Simulation summary

When the aqueous cleavage of the Si-O bond of SiF3-OSi(OH)3 (a cluster model of SiO2) by water (helped by acetic acid) (3 additional explicit water molecules, 1 M etchant, associative mechanism) is calculated with ωB97M-V/C-PCM//B3LYP-D4 (remark: this method missed its lab check; in ωB97M-V/SMD it lies below a neighboring minimum, so is no barrier from that side), the ΔG‡ of TS3 (step with 2 H transfers) with respect to the separated reactants at 25 °C is 29.9 kJ mol⁻¹. We ran LC-ωPBE-D3(BJ)/SMD//B3LYP-D4 on In–As oxidation by H2O2(aq) in InAs modeled as the In(OH)2(H2O)-AsH2 cluster (reactants plus 4 explicit H2O, etchant conc. 1 M, multistep oxidative route) (remark: this method missed its lab check; the vibrations don't confirm a saddle; includes the metal's uptake of water; the metal may hold too few waters) and found that its free energy of the third transition state (In-As bond breaking) with respect to the isolated reactants at 25 °C is -274.4 kJ mol⁻¹. We ran PBE0-D3(BJ)/SMD//B3LYP-D4 on Si-N bond breaking at SiF2-NH of the SiF2NH(SiH2NH)3 ring, a model cluster for silicon nitride, by HF in the presence of H3O⁺ in water (3 additional explicit water molecules, 1 M preassociated etchant, associative pathway) (remark: this method missed its lab check; no saddle was found, so a constrained structure stands in for it) and found that its free energy of the third transition state (Si-N bond breaking) with respect to the isolated reactants at 25 °C is 4.8 kJ mol⁻¹. We ran ωB97M-V/C-PCM//B3LYP-D4 on the aqueous cleavage of the Si-Si bond of SiF3-SiH2PH2 (a cluster model of phosphorus-doped silicon) by OH⁻ (3 additional explicit water molecules, 1 M etchant, associative mechanism) (remark: this method missed its lab check; in ωB97M-V/SMD it lies below a neighboring minimum, so is no barrier from that side) and found that its ΔG‡ of TS3 (step with 2 H transfers) with respect to the separated reactants at 25 °C is -22.5 kJ mol⁻¹.